Calculated properties

- Ti2Fe2Rh2InGa (P-4m2): r²SCAN field gradient Vzz (Fe) -4.66 ×10²¹ V/m², field gradient's asymmetry (Fe) 0.14, field gradient Vzz (Rh) -1.57 ×10²¹ V/m², field gradient's asymmetry (Rh) 0.62, field gradient Vzz (In) 1.08 ×10²¹ V/m², field gradient's asymmetry (In) 0.00